Computed values

With DFT (r2SCAN), we obtain for monoclinic InNaRb₂Br₄ [P2/m, #10] an average nearest-neighbor distance at the 6-coordinate Na site of 3.138 angstrom.

Calculations on monoclinic Na₂RbGd₃S₆ [C2/m, #12] with DFT (PBEsol) yield an average nearest-neighbor distance at the 6-coordinate Na site of 3.047 angstrom.

Calculations on monoclinic InNaCs₂I₄ [P2/m, #10] with DFT (r2SCAN) yield an average nearest-neighbor distance at the 6-coordinate Na site of 3.389 angstrom.

With DFT (r2SCAN), we obtain for monoclinic AuNa₄I₂Cl [P2/m, #10] an average nearest-neighbor distance at the 6-coordinate Na site of 3.075 angstrom.

Calculations on monoclinic ZnNa₃F₆ [C2/m, #12] with DFT (PBEsol) yield an average nearest-neighbor distance at the 6-coordinate Na site of 2.383 angstrom.

Calculations on NaAgO2 [C2/c] with DFT (r2SCAN) yield an average nearest-neighbor distance at the 6-coordinate Na site of 2.448 angstrom.